[r²SCAN on r²SCAN+rVV10 geometries] (2×2)-O_hcp/Ru(0001) at θ_O = 0.25, Cl atom (in Cl4Mo; bonded to Mo, and to Ru of the surface; one of 3 alike) of reacted MoCl5 (split into Cl4Mo (on Ru) and Cl (on Ru)), adsorbed at an areal density of 0.99/nm² (remark: other products may be lower): Cl Bader charge (ground state) = -0.45 e, atoms-in-molecules (AIM) charge on Cl with the core vacancy present and its charge counted = 0.00 e, increase in the adsorbate's Bader electron population with the core hole (an overestimate of the charge transfer) = 0.72, spread of initial-state Cl 2p3/2 binding-energy shifts over like sites (maximum minus minimum) = 0.08 eV
[r²SCAN on r²SCAN+rVV10 geometries] Al2O3 (amorphous, 7.2 surface F per nm²), Cl atom (bonded to Ti; Cl-Ti 2.17 Å) of intact adsorbed TiCl4, adsorbed at an areal density of 0.90/nm² (remark: one small patch, and a learned potential made the glass; the surface is metastable, as it has a lower form; partly dissociated, with a bond stretched by over 18%; a bond of the surface opens): Cl Bader charge (ground state) = -0.48 e, atoms-in-molecules (AIM) charge on Cl with the core vacancy present and its charge counted = 0.14 e, increase in the adsorbate's Bader electron population with the core hole (an overestimate of the charge transfer) = 0.20
[r²SCAN on r²SCAN+rVV10 geometries] dried amorphous SiO2 surface with strained, exposed Si and a free OH density of 1.4 nm⁻², Cl atom (in Cl3Hf; bonded to Hf; one of 3 alike) of the adsorbed product of the step O-H* + HfCl4 → O-HfCl3* + HCl, adsorbed at an areal density of 0.69/nm² (remark: one small patch, and a learned potential made the glass; the surface is metastable, as it has a lower form; the product may have lower forms): Cl Bader charge (ground state) = -0.60 e, atoms-in-molecules (AIM) charge on Cl with the core vacancy present and its charge counted = 0.13 e, increase in the adsorbate's Bader electron population with the core hole (an overestimate of the charge transfer) = 0.12, spread of initial-state Cl 2p3/2 binding-energy shifts over like sites (maximum minus minimum) = 0.10 eV
[r²SCAN on r²SCAN+rVV10 geometries] bare (111)-oriented iridium surface, Cl atom (in Cl4Ta; bonded to Ta, and to Ir of the surface; one of 3 alike) of the adsorbed product of the step TaCl5 → TaCl4* + Cl*, adsorbed at an areal density of 0.98/nm² (remark: the product may have lower forms): Cl Bader charge (ground state) = -0.50 e, atoms-in-molecules (AIM) charge on Cl with the core vacancy present and its charge counted = 0.00 e, increase in the adsorbate's Bader electron population with the core hole (an overestimate of the charge transfer) = 0.69, spread of initial-state Cl 2p3/2 binding-energy shifts over like sites (maximum minus minimum) = 0.14 eV